A-type lanthanum oxide, N–H complex (N_O–H_i), charge +1, spin 1/2, on the O site with 6 La at a mean 2.73 Å, about C1 symmetry, nucleus: La with 6 O at 2.27 to 2.69 Å, 1 H at 2.52 Å and 1 N at 2.92 Å, 2.92 Å from the atom with the most spin | r2SCAN on HSE06 geometries (remark: this charge is never the stable one) | net unpaired spin inside the atomic Voronoi polyhedron: 0.009 electrons
baddeleyite (zirconia), Si–Ti complex (Si_Zr–Ti_Zr), charge -1, spin 1/2, about C1 symmetry, nucleus: Zr with 7 O at 2.06 to 2.29 Å, 3.34 Å from the atom with the most spin | r2SCAN on HSE06 geometries | net unpaired spin inside the atomic Voronoi polyhedron: 0.006 electrons
polar orthorhombic hafnium oxide (Pca2_1, No. 29), C–vacancy complex (C_O–V_O), charge +1, spin 1/2, on the O site with 4 Hf at a mean 2.18 Å and the O site with 4 Hf at a mean 2.18 Å, about C1 symmetry, nucleus: Hf with 7 O at 2.02 to 2.25 Å, 4.45 Å from the atom with the most spin | HSE06 (remark: this charge is never the stable one; the electron may be partly the host's own) | net unpaired spin inside the atomic Voronoi polyhedron: 0.007 electrons | p contribution to the site's PAW-sphere spin magnetisation: 0.001 electrons | d contribution to the site's PAW-sphere spin magnetisation: 0.006 electrons
silicon, Ti at an interstitial site (Ti_i), charge 0, spin 1, about C3v symmetry, nucleus: Ti with 10 Si at 2.43 to 2.78 Å, part of the defect and with the most spin | r2SCAN on HSE06 geometries (remark: the ground state is unsure) | net unpaired spin inside the atomic Voronoi polyhedron: 1.086 electrons
sapphire (alumina), Hf–vacancy complex (Hf_Al–V_O), charge -2, spin 1/2, about C1 symmetry, nucleus: Al with 6 O at 1.79 to 2.00 Å, 3.0 Å from the atom with the most spin | r2SCAN on HSE06 geometries | net unpaired spin inside the atomic Voronoi polyhedron: 0.005 electrons
beta-silicon carbide, Al–vacancy complex (Al_Si–V_C), 3C polytype, charge 0, spin 1/2, about Cs symmetry, nucleus: Si with 3 C at 1.86 to 1.91 Å, 3.22 Å from the atom with the most spin, mean of 2 alike | r2SCAN on HSE06 geometries | net unpaired spin inside the atomic Voronoi polyhedron: 0.110 electrons
gallium phosphide, O–Te complex (O_P–Te_P), charge +1, spin 1/2, about C1 symmetry, nucleus: Ga with 4 P at 2.36 Å, 3.87 Å from the atom with the most spin, the higher in isotropic coupling's size of 2 such | PBEsol on HSE06 geometries (remark: this charge is never the stable one) | net unpaired spin inside the atomic Voronoi polyhedron: 0.021 electrons
HfZrO4 (Pc), W on Hf's site next to interstitial H, polar orthorhombic phase, Hf and Zr in alternate (001) planes, charge -2, spin 1/2, about C1 symmetry, nucleus: Zr with 7 O at 2.05 to 2.22 Å, 3.44 Å from the atom with the most spin | PBEsol on HSE06 geometries | net unpaired spin inside the atomic Voronoi polyhedron: 0.008 electrons
zinc-blende SiGe (F-43m), B on Ge's site next to interstitial F, an ordered alloy, charge -1, spin 1/2, about Cs symmetry, nucleus: Si with 4 Ge at 2.38 to 2.40 Å, 5.54 Å from the atom with the most spin, mean of 2 alike | PBEsol on HSE06 geometries (remark: this charge is never the stable one; probably depends on the cell's size) | net unpaired spin inside the atomic Voronoi polyhedron: 0.020 electrons